First-principles data

1. zinc blende AlAs in F$\bar{4}$3m, [110]–[001] shear strain: +4.5%: r²SCAN strain-induced change in total energy 8.478 meV per atom, shear stress component 2.639 GPa
2. YCd$_4$PO$_4$ in P4/mmm, biaxially strained by +1.6% in the (001) plane: CHGNet 0.3.0 (machine-learned potential) V/N 17.1 Å³ per atom
3. FeCo4Ni in P3m1, -0.5% biaxial strain in the (0001) plane: r²SCAN density of states within about 0.2 eV of the Fermi energy 0.639 states/eV per atom, spin polarisation in the vicinity of the Fermi level -60.28 %, maximum atom-resolved spin moment 2.691 Bohr magnetons
4. CoPt$_2$Ni in Cm, uniaxial [100] strain of -0.5%: PBEsol magnetic moment 0.81 Bohr magnetons per atom
5. zircon (ZrSiO$_4$), biaxially strained by +1% in the (100) plane: PBEsol hole effective mass m$_h$* harmonically averaged over directions 2.336 m_0, strain-induced change in total energy 3.212 meV per atom, mean in-plane stress (negative in compression) 5.009 GPa
6. Ta$_3$Si$_3$CGe$_5$ in P3m1: PBEsol (remark: doubtful) unit-cell edge length c 20.96 angstrom
7. ordered GaP$_{0.8}$As$_{0.2}$ in Imm2: GFN1-xTB (tight binding) (remark: without LO-TO splitting) top zone-centre optical mode 338 cm⁻¹
8. ordered Sc$_{0.5}$Al$_{0.5}$N in Pna2$_1$, pressurized to 9 GPa: PW91 (remark: doubtful: it includes the strain energy of another functional's geometry) enthalpy relative to the P4/mmm phase 26.16 meV per atom
9. Cd3BeSe4 in Cmmm: PBEsol theoretical density 6.544 g/cm3, average distance from each atom to its closest neighbor 2.557 angstrom, cell parameter a 7.794 angstrom, b-axis length 11.00 angstrom, unit-cell edge length c 3.918 angstrom, avg. NN distance at the Be site (2 neighbors) 2.250 angstrom
10. MnNbS$_4$ in Amm2, biaxially strained by +1.6% in the (100) plane: rev-vdW-DF2 cell parameter a 11.65 angstrom, b-axis length 3.345 angstrom, unit-cell edge length c 5.678 angstrom, theoretical density 4.143 g/cm3, average distance from each atom to its closest neighbor 2.395 angstrom, shortest center-to-vertex distance in the Nb coordination polyhedron 2.467 angstrom
11. MoZrN2 in P4/mmm: vdW-DF minimum optical phonon frequency ω$_{min}$ at the Γ point (imaginary modes negative) -120.0 cm⁻¹
12. ordered AlSe$_{0.75}$S$_{0.25}$ in P3m1, biaxially strained by -3% in the (0001) plane: PBE+D3(BJ) theoretical smallest direct gap 2.401 eV